First-principles data

[ωB97M-V/SMD//B3LYP-D4] first transition state in the aqueous cleavage of the Hf-N bond of Hf(NH2)3-NHHf(NH2)3 (a cluster model of a nitrogen-rich nitride of Hf) by H2O2 (keeping its O-O bond), 3 further explicit waters, etchant at 1 mol/L, a path on which the metal first binds the new group; at this point: Hf-O forms: Hf-N Wiberg bond order (bond to the leaving group) = 0.49, intrinsic atomic orbital charge on the central Hf = 1.55 e, intrinsic atomic orbital charge on the leaving N = -0.95 e, Hf-O Wiberg bond order (forming bond) = 0.06
[ωB97M-V/SMD//B3LYP-D4] the transition state in the aqueous cleavage of the Hf-N bond of Hf(OH)3-NH2 (a cluster model of the oxidised surface of a nitride of Hf) by acid hydrolysis with H3O⁺, 3 further explicit waters, etchant at 1 mol/L, hydrolysis; at this point: Hf-N breaks: Hf-N Wiberg bond order (bond to the leaving group) = 0.08, intrinsic atomic orbital charge on the central Hf = 1.78 e, intrinsic atomic orbital charge on the leaving N = -0.84 e
[ωB97M-V/SMD//B3LYP-D4] the first transition state in the aqueous cleavage of the Hf-N bond of Hf(NH2)3-NHHf(NH2)3 (a cluster model of a nitrogen-rich nitride of Hf) by HF, 3 further explicit waters, etchant at 1 mol/L, a path on which the metal first binds the new group; at this point: Hf-F forms: Hf-N Wiberg bond order (bond to the leaving group) = 0.49, intrinsic atomic orbital charge on the central Hf = 1.54 e, intrinsic atomic orbital charge on the leaving N = -0.96 e, Hf-F Wiberg bond order (forming bond) = 0.04
[ωB97M-V/SMD//B3LYP-D4] transition state in the aqueous cleavage of the Hf-N bond of Hf(NH2)3-NHHf(NH2)3 (a cluster model of a nitrogen-rich nitride of Hf) by water, 3 further explicit waters, in pure water, hydrolysis; at this point: Hf-N breaks: Hf-N Wiberg bond order (bond to the leaving group) = 0.05, intrinsic atomic orbital charge on the central Hf = 1.57 e, intrinsic atomic orbital charge on the leaving N = -0.99 e
[ωB97M-V/SMD//B3LYP-D4] first transition state in the aqueous cleavage of the Hf-N bond of Hf(OH)3-NHHf(OH)3 (a cluster model of the oxidised surface of a nitride of Hf) by HF2⁻, 3 further explicit waters, etchant at 1 mol/L, a path on which the metal first binds the new group; at this point: Hf-F forms: Hf-N Wiberg bond order (bond to the leaving group) = 0.51, intrinsic atomic orbital charge on the central Hf = 1.79 e, intrinsic atomic orbital charge on the leaving N = -0.99 e, Hf-F Wiberg bond order (forming bond) = 0.08
[ωB97M-V/SMD//B3LYP-D4] intermediate in the aqueous cleavage of the Hf-N bond of Hf(OH)3-NHHf(OH)3 (a cluster model of the oxidised surface of a nitride of Hf) by HF, 3 further explicit waters, etchant at 1 mol/L, a path on which the metal first binds the new group; at this point: with the bond whole and a new group other than water on the metal: Hf-N Wiberg bond order (bond to the leaving group) = 0.45, intrinsic atomic orbital charge on the central Hf = 1.75 e, intrinsic atomic orbital charge on the leaving N = -0.99 e, Hf-F Wiberg bond order (new bond) = 0.65